Computed values

formula  symmetry  method  result
hexagonal Ga3CoDy8  P6_3mc  r2SCAN  ⟨q_Bader⟩(Dy) 1.12 e; ⟨q_Bader⟩(Co) -2.55 e; ⟨q_Bader⟩(Ga) -2.14 e
CeZr2MoO8  Cmmm  r²SCAN+U  ⟨q_Bader⟩(Ce) 2.43 e; ⟨q_Bader⟩(Zr) 2.69 e; ⟨q_Bader⟩(Mo) 2.42 e; ⟨q_Bader⟩(O) -1.28 e
orthorhombic Fe3MgB4  Cmcm  r2SCAN  ⟨q_Bader⟩(Mg) 1.65 e; ⟨q_Bader⟩(Fe) 0.10 e; ⟨q_Bader⟩(B) -0.49 e
monoclinic InSb3P6O24  Pc  r2SCAN  ⟨q_Bader⟩(In) 2.18 e; ⟨q_Bader⟩(Sb) 3.30 e; ⟨q_Bader⟩(P) 3.91 e; ⟨q_Bader⟩(O) -1.48 e
hexagonal Al9Ni2Ca  P6/mmm  r2SCAN  ⟨q_Bader⟩(Ca) 1.37 e; ⟨q_Bader⟩(Ni) -4.72 e; ⟨q_Bader⟩(Al) 0.90 e
triclinic W2Cr3Mn3O16  P1  r²SCAN+U  ⟨q_Bader⟩(Mn) 1.94 e; ⟨q_Bader⟩(Cr) 1.88 e; ⟨q_Bader⟩(W) 3.20 e; ⟨q_Bader⟩(O) -1.12 e
Y2InS  R-3m  r²SCAN+rVV10  ⟨q_Bader⟩(Y) 1.60 e; ⟨q_Bader⟩(In) -1.51 e; ⟨q_Bader⟩(S) -1.70 e
monoclinic PaCeBa2S6  P2_1/c  r²SCAN+rVV10  ⟨q_Bader⟩(Ba) 1.53 e; ⟨q_Bader⟩(Ce) 1.88 e; ⟨q_Bader⟩(Pa) 2.37 e; ⟨q_Bader⟩(S) -1.22 e
Zr6NbIn5  Cmmm  r2SCAN  ⟨q_Bader⟩(Zr) 0.89 e; ⟨q_Bader⟩(Nb) -0.47 e; ⟨q_Bader⟩(In) -0.97 e
cubic ZnRhNiMg  F-43m  r2SCAN  ⟨q_Bader⟩(Mg) 1.59 e; ⟨q_Bader⟩(Ni) -0.53 e; ⟨q_Bader⟩(Rh) -1.22 e; ⟨q_Bader⟩(Zn) 0.16 e
triclinic Ta10Sr17S42  P1  r²SCAN+rVV10  ⟨q_Bader⟩(Sr) 1.56 e; ⟨q_Bader⟩(Ta) 2.14 e; ⟨q_Bader⟩(S) -1.14 e
rhombohedral ReAm6O12  R-3  r2SCAN  ⟨q_Bader⟩(Am) 2.09 e; ⟨q_Bader⟩(Re) 2.65 e; ⟨q_Bader⟩(O) -1.27 e
cubic SnCdCs2Cl6  Fm-3m  r²SCAN+rVV10  ⟨q_Bader⟩(Cs) 0.89 e; ⟨q_Bader⟩(Cd) 1.21 e; ⟨q_Bader⟩(Sn) 1.37 e; ⟨q_Bader⟩(Cl) -0.73 e
Y3Au2Sn4  C2/m  r2SCAN  ⟨q_Bader⟩(Y) 1.69 e; ⟨q_Bader⟩(Au) -1.41 e; ⟨q_Bader⟩(Sn) -0.57 e
orthorhombic SnPbY  Cmcm  r2SCAN  ⟨q_Bader⟩(Y) 1.55 e; ⟨q_Bader⟩(Pb) -0.50 e; ⟨q_Bader⟩(Sn) -1.05 e
orthorhombic Al8Pd3La3  Immm  r2SCAN  ⟨q_Bader⟩(La) 1.36 e; ⟨q_Bader⟩(Pd) -1.94 e; ⟨q_Bader⟩(Al) 0.22 e
orthorhombic SnBa3As4  Pnma  r²SCAN+rVV10  ⟨q_Bader⟩(Ba) 1.32 e; ⟨q_Bader⟩(Sn) 0.60 e; ⟨q_Bader⟩(As) -1.14 e
Hf3Fe8In  R3m  r2SCAN  ⟨q_Bader⟩(Hf) 1.35 e; ⟨q_Bader⟩(Fe) -0.51 e; ⟨q_Bader⟩(In) -0.01 e
Sc2ZrFe4Si4  Immm  r2SCAN  ⟨q_Bader⟩(Sc) 1.52 e; ⟨q_Bader⟩(Zr) 1.62 e; ⟨q_Bader⟩(Fe) -0.19 e; ⟨q_Bader⟩(Si) -0.97 e
orthorhombic SnIr2Y6  Immm  r2SCAN  ⟨q_Bader⟩(Y) 1.24 e; ⟨q_Bader⟩(Ir) -2.62 e; ⟨q_Bader⟩(Sn) -2.21 e
tetragonal GaPtRuNb  I-4m2  r2SCAN  ⟨q_Bader⟩(Nb) 1.41 e; ⟨q_Bader⟩(Ru) -0.58 e; ⟨q_Bader⟩(Pt) -1.15 e; ⟨q_Bader⟩(Ga) 0.32 e
Ba3YAl2O8  P2/c  r2SCAN  ⟨q_Bader⟩(Ba) 1.58 e; ⟨q_Bader⟩(Y) 2.22 e; ⟨q_Bader⟩(Al) 2.54 e; ⟨q_Bader⟩(O) -1.51 e
tetragonal InPtTeO6  P4_2nm  r2SCAN  ⟨q_Bader⟩(Pt) 1.62 e; ⟨q_Bader⟩(In) 2.02 e; ⟨q_Bader⟩(Te) 2.96 e; ⟨q_Bader⟩(O) -1.10 e
Ti2C  Pbcn  r2SCAN  ⟨q_Bader⟩(Ti) 1.18 e; ⟨q_Bader⟩(C) -2.37 e
Rb2PaNpO6  P4/mmm  r2SCAN  ⟨q_Bader⟩(Rb) 0.84 e; ⟨q_Bader⟩(Pa) 2.96 e; ⟨q_Bader⟩(Np) 2.67 e; ⟨q_Bader⟩(O) -1.22 e
tetragonal InAu12Cu3  P4/mmm  r2SCAN  ⟨q_Bader⟩(Cu) 0.42 e; ⟨q_Bader⟩(Au) -0.18 e; ⟨q_Bader⟩(In) 0.93 e
triclinic MoMn2Se4  P1  r2SCAN  ⟨q_Bader⟩(Mn) 0.97 e; ⟨q_Bader⟩(Mo) 0.89 e; ⟨q_Bader⟩(Se) -0.71 e
trigonal ordered Cs1.5Rb0.5OsO4  P-3m1  r2SCAN  ⟨q_Bader⟩(Cs) 0.89 e; ⟨q_Bader⟩(Rb) 0.88 e; ⟨q_Bader⟩(Os) 2.30 e; ⟨q_Bader⟩(O) -1.02 e
rhombohedral Al7Au3Tm  R-3c  r2SCAN  ⟨q_Bader⟩(Tm) 1.66 e; ⟨q_Bader⟩(Au) -3.77 e; ⟨q_Bader⟩(Al) 1.38 e
ScZr3Al2  Pnma  r2SCAN  ⟨q_Bader⟩(Sc) 1.18 e; ⟨q_Bader⟩(Zr) 0.38 e; ⟨q_Bader⟩(Al) -1.15 e
tetragonal Ga4InRhY  P4/mmm  r2SCAN  ⟨q_Bader⟩(Y) 1.51 e; ⟨q_Bader⟩(Rh) -1.03 e; ⟨q_Bader⟩(In) -0.39 e; ⟨q_Bader⟩(Ga) -0.02 e
orthorhombic Zr4Sr3RaO12  Amm2  r2SCAN  ⟨q_Bader⟩(Ra) 1.58 e; ⟨q_Bader⟩(Sr) 1.63 e; ⟨q_Bader⟩(Zr) 2.64 e; ⟨q_Bader⟩(O) -1.42 e